DFT results

- reaction Ru(Me-amd)2(CO)2* → Ru(CH3NC(CH3)NCH2)(Me-amd)(CO)2* + H* on Ru(0001) precovered with 3.8 NH per nm², 1.59 nm² cell, Me-amd: N,N'-dimethylacetamidinate: RPBE//rev-vdW-DF2 (remark: the reactant is unbound in this method, so this means little) reaction barrier measured from the adsorbed reactant 0.56 eV
- a-SiO2 with a surface fluorine concentration of 4.1 at./nm², etch step (*O)SiF3 + COF2(g) → *OCOF + SiF4(g) (COF2 breaking the last Si-O back bond; once the site has reacted with 2 HF), scission of the 1.60 Å bond at the Si with starting bonds Si-F 1.56, 1.57, 1.57 Å and Si-O 1.60 Å, in-plane cell area 1.45 nm²: HSE06-D3(BJ)//r2SCAN+rVV10 with a ωB97M-V cluster correction (remark: not checked against measurements; a better way to the gas may need less; one patch of a glass that a learned potential made; one site of one small amorphous model; the surface is metastable, as it has a lower form) desorption energy of the gas-phase product 0.39 eV
- HF attack on a TaO(OH)2-OTaO(OH)2 cluster representing Ta2O5 with Ta–O bond rupture in aqueous medium, 3 additional explicit water molecules, 1 M etchant, pathway in which the metal first binds the incoming group: B3LYP-D4/C-PCM (remark: this method missed its lab check; the metal has fewer neighbors than in many solids, so may react far more easily than its film; the metal may hold too few waters; ωB97M-V's barriers on metals are below measured ones; forms with a further bridge, which can be much lower, were left out) Gibbs energy change at 25 °C on going from the structure at the foot of the ωB97M-V barrier to the one at its top 74.4 kJ mol⁻¹
- Si(111)–SiO2 interface, Si atom (bonded to 3 Si at 2.31 Å; 0.0 Å from the defect's centre; 1.5 Å into the Si from the interface) at a Si dangling bond (backed by three Si, a centre of the Pb family) (charge +1; 1.5 Å into the Si from the interface) in a stack: HSE06 (remark: one small model of the interface) IAO partial charge on Si in the ground state 0.27 e
- Ti(C6H6) adsorbed on the TiSi2 (131) facet terminated by silicon and titanium (C54 structure, a axis shortest, c axis longest): RPBE//rev-vdW-DF2 (remark: the same calculation in rev-vdW-DF2 missed its lab check) formation energy with Ti(s), CH4(g) and H2(g) as reference states 6.00 eV
- H at an interstitial site in amorphous In-Sn-Zn oxide (In:Sn:Zn = 3:1:2 at. ratio), averaged over sites: HSE06 (relaxed in HSE06) (remark: a learned potential made the glass; not checked against measurements; the RPA puts such levels lower in energy; some of its traps are shallow in r2SCAN, and may ionise in a larger cell) (+1/-1) defect level below the bottom of the conduction band -0.88 eV, E_c − E(+1/-1), both charge states taken after any downhill hop -0.89 eV
- In vacancy near where Al2O3 meets the cation-terminated (001) face of In0.5Ga0.5As, 6.4 Å into the In0.5Ga0.5As from interface 2, the lower cation-terminated (001) face of In0.5Ga0.5As against Al2O3, at a site bonded to 4 As: HSE06 (remark: one site in one model; a metastable level; this method missed its lab check; includes rebonding) vertical CTL from q = -1 to q = -2 with respect to the In0.5Ga0.5As VBM 0.78 eV, E_relax after vertical transition (-1 → -2) 0.42 eV, vertical CTL from q = -2 to q = -1 with respect to the In0.5Ga0.5As VBM 0.09 eV, E_relax after vertical transition (-2 → -1) 0.27 eV, mass-weighted distortion ΔQ (-1/-2) 7.9 amu^½ Å
- bare tetragonal SrTiO3(001), TiO2-ended, ordered monolayer of the alcohol C8H18O (R-OH → RO* + H*, R = octyl, H* on a surface anion), Γ = 4.95 molecules nm⁻², 3/cell: rev-vdW-DF2 (remark: this kind of calculation missed its lab check) z_max(molecules) − z_max(uncoated surface), excluding H atoms 10.9 Å
- vitreous InGaZnO4, reaction In-O + HBr → In-Br + H-O of one molecule with one In-O bond, single 2.09 Å bond chosen for low E_TS, 5 O around the attacked In, 1 Zn and 2 In around the leaving O, whose other bonds make 93° and 132° with this one: r2SCAN+rVV10 (remark: this method missed its lab check on reaction energies; a learned potential made the glass; other bonds change too; the search is unsure in glasses with a metal; the molecule falls apart with no barrier; includes a lasting rearrangement of the glass) energy of reaction from the separated gas molecule and glass, negative when energetically favored -0.39 eV
- Ca-Sn co-doped h-BN-like GaN (4.17% Ca, 4.17% Sn of cation sites), constrained to be planar, σ = 0, single SQS configuration, Ga44Ca2Sn2N48: HSE06 on r2SCAN+rVV10 geometries (remark: not checked against measurements) energy relative to the wurtzite phase 445.1 meV per formula unit
- W impurity at a coherent Ir(111)–Ru(0001) interface, one solute atom per 0.77 nm², with Ru strained 0.5% and 0.5% to fit a 1:1 surface-cell match at 0° rotation: r²SCAN (remark: this method missed its lab check; an idealized interface, with no sites tried inside the Ru; the conductor would break within itself first) Rice-Wang ΔW_sep per solute, solute retained on the cleaved Ir surface (< 0 embrittling) -0.53 eV, areal change in interface separation energy caused by the solute, solute left on the Ir surface -0.11 J m⁻²
- amorphous Ga-Zn mixed oxide with a molar Ga-to-Zn ratio of 1:1, Ga atom (neighbours O at 1.84, 1.90 and 1.90 Å; H at 1.59 Å; nearest metal Ga at 2.95 Å; 1.59 Å from the defect) at an O vacancy holding one H (charge +1; as H on metal; the missing O was bonded to 1 Ga and 3 Zn; nearest metals Ga at 1.9 Å, Zn at 2.1 Å, Zn at 2.7 Å, Ga at 2.8 Å and Zn at 3.1 Å): LAK ΔSCF on r2SCAN geometries (remark: not checked against measurements; a learned potential made the glass; without the cell's charged background, about 0.2 eV higher per unit of positive charge) Ga 2p core-level shift (CLS) from the mean Ga binding energy in the pristine film 0.56 eV
- amorphous In-Zn mixed oxide with a molar In-to-Zn ratio of 1:1, O atom (neighbours Zn at 2.04 Å (which has 5 O), In at 2.11 Å (6 O), In at 2.18 Å (3 O), In at 2.23 Å (6 O); 3.4 Å from the defect) at an O vacancy (charge 0; the missing O was bonded to 2 In and 2 Zn; nearest metals In at 1.4 Å, Zn at 1.7 Å, In at 2.6 Å, Zn at 2.7 Å and Zn at 3.0 Å), smeared by 1 eV, energy axis anchored to the peak position measured for ZnO: r2SCAN with half a core hole (remark: such values missed their lab check; a learned potential made the glass; it may ionize in a larger cell) O K-edge absorption onset at a cross section of 0.25 Mb 531.56 eV, O K-edge XAS intensity-weighted average energy (IWAE, 528–548 eV) 538.63 eV, energy position of peak 1 of 2 in the O K-edge X-ray absorption near-edge structure 533.9 eV, energy of the 2nd of 2 maxima in the oxygen K-edge X-ray absorption spectrum 538.9 eV
- ordered Hf0.5Zr0.5O2 in Pc, nitrogen at the oxygen position neighboring carbon at the oxygen position, polar orthorhombic phase, Hf and Zr in alternate (001) planes, charge -1, at a 4-fold site of O and a 3-fold site of O, C1 symmetry, local vibrational mode: the only one, mainly a stretch of N-C: r²SCAN fraction of the mode's kinetic energy localized on the defect's C atom 0.56, fraction of the mode's kinetic energy localized on the defect's N atom 0.37
- Rh(CH2CHCH2)(CO)2* dissociation into Rh(CH2CHCH2)(CO)* and CO* on O-precovered Rh(111) (7.9 O/nm²), 1.01 nm² surface supercell: harmonic transition-state theory on optB88-vdW//rev-vdW-DF2 (remark: the same calculation in rev-vdW-DF2 missed its lab check on clean surfaces' barriers; the layer rearranges into a higher form than its reference, and a lower one may exist; the saddle has no imaginary mode on a rigid slab; the search may have missed a lower arrangement of the layer; may be too fast, as any rise to the separated fragments isn't counted) 200 °C forward rate constant, log10(k/s⁻¹) 7.5, 300 °C forward rate constant, log10(k/s⁻¹) 8.5, 400 °C forward rate constant, log10(k/s⁻¹) 9.2
- amorphous Y2Si2O7, reaction Si-O + NH3 → Si-NH2 + H-O of one molecule with one Si-O bond, at one 1.61 Å bond picked for a low transition state, with the attacked Si bonded to 4 O, and the leaving O to 1 Si and 2 Y at angles of 120° and 130° to the bond: r2SCAN+rVV10 (remark: a learned potential made the glass) calculated electronic gap of the cell at k = 0 before the gas molecule enters 4.72 eV, calculated Γ-point band gap of the supercell in the pre-reaction complex 4.77 eV
- MgO in Fm-3m, Ga on Mg's site next to a vacancy of O, in its lowest form at each charge: r²SCAN (remark: not checked against measurements) lowest diagonal component of the elastic dipole tensor in its principal axes, for charge state -1 and a Fermi level at the valence band edge (positive if it swells the crystal) 12.7 eV, elastic dipole tensor, middle principal component, q = -1, E_F at VBM, positive if the defect expands the lattice 15.6 eV, largest principal value of the elastic dipole tensor in charge state -1 with the Fermi level at the VBM (positive for lattice expansion) 15.6 eV
- amorphous In2O3, In atom (bonded to 6 O; 3.13 Å from the defect) at interstitial H (charge -1; as H on metal; nearest metals In at 1.7 Å, In at 3.1 Å, In at 3.1 Å, In at 3.2 Å and In at 3.5 Å): r²SCAN (remark: such values missed their lab check, which had only other elements; a learned potential made the glass; usually not the lowest form at this charge; includes a lasting rearrangement of the glass) ¹¹⁵In nuclear quadrupole coupling constant (C_Q) 209 MHz, asymmetry parameter η of the electric field gradient tensor 0.26
- vitreous TiSi2O6, reaction Si-O + H2O → Si-OH + H-O of one molecule with one Si-O bond, one representative site, d(Si–O) = 1.61 Å, ∠Si–O–Si = 155°, attacked Si bound to 4 O, leaving O to 2 Si: transition-state theory on r2SCAN+rVV10 (remark: not checked against measurements; a learned potential made the glass; other bonds change too; the search is unsure in glasses with a metal; includes the molecule's move from another atom, where it may react more easily; no tunnelling or back reaction) log10(k/s⁻¹) at 400 °C, with the molecule already next to the bond -0.3, log10(k/s⁻¹) at 900 °C, with the molecule already next to the bond 5.0
- monoclinic ZrO2, oxygen self-interstitial neighboring tantalum at the zirconium position, charge 0, spin 1/2, about C1 symmetry, nucleus: Zr with 7 O at 2.06 to 2.30 Å, 3.12 Å from the atom with the most spin: DD-PBE0 on HSE06 geometries (remark: this charge is never the stable one; the isotropic part is numerically unsure by about 3 MHz; the isotropic part lacks core polarization) ⁹¹Zr isotropic hyperfine coupling constant 5.94 MHz
- N vacancy plus F close to the interface between Al2O3 and the (0001) face of GaN, 0.9 Å inside GaN from interface 2, Al2O3/GaN on the (000-1) N face: HSE06 (remark: one site in one model; a lower state of another sort isn't counted; not checked against measurements) E_b (>0 bound) vs. interstitial F at 5.1 Å in GaN, E_F = E_VBM(GaN) 5.11 eV
- iridium silicide (IrSi) in Pnma, V_Ir–I complex: PBEsol on rescaled r2SCAN geometries (remark: not checked against measurements; the lowest interstitial has a host atom off its site, which may take a high barrier to reach; the small cell strains the interstitial, raising its energy) log₁₀ c_v for 50% I trapping at 100 °C (c_v in vacancies per host atom) -32.8, log₁₀ c_v for 50% I trapping at 400 °C (c_v in vacancies per host atom) -18.1, log₁₀ c_v for 50% I trapping at 800 °C (c_v in vacancies per host atom) -11.3
- (310) Si surface in Fd-3m, 18.1 Å thick slab, stepped cut, 10.18 × 10.18 Å surface cell, γ = 115°, Si atom 0.79 Å below the topmost atom on one of the two faces: r²SCAN net Bader charge -0.05 e, minimum Si-Si distance 2.396 Å
- amorphous In-Zn mixed oxide with a molar In-to-Zn ratio of 1:5, Zn atom (bonded to 4 O; 3.86 Å from the defect) at interstitial H (charge -1; as a hydroxyl; nearest metals Zn at 2.5 Å, Zn at 2.6 Å, Zn at 2.6 Å, Zn at 2.7 Å and In at 2.7 Å): r²SCAN (remark: such values missed their lab check; a learned potential made the glass; it may ionize in a larger cell; metals trap two of the electrons, and in HSE06 such forms are almost never as stable as charge +1; includes a lasting rearrangement of the glass) C_Q (e²qQ/h) of ⁶⁷Zn -8.1 MHz, asymmetry parameter η of the electric field gradient tensor 0.22